Task: estimate the HSE06 result for BaHfSb2O8 [P-3m1].
Answer: calculated direct band gap 4.363 eV

Task: estimate the PET-OMat-S (machine-learned potential) result for GdTeSe2O [P4/nmm] (+1.2% shear strain between [100] and [001]).
Answer: minimum optical phonon frequency ω_min at the Γ point (imaginary modes negative) 32.80 cm^-1

Task: estimate the LDA result for the Ti-Co-Pt-Ga compound TiCoPtGa [No. 119] (pressurized to 4 GPa).
Answer: mean atomic volume 12.8 Å3/atom

Task: estimate the PBEsol result for ordered MoAs0.5P0.5 [No. 31] (remark: without LO-TO splitting).
Answer: highest-frequency Γ mode without LO–TO splitting 398 cm^-1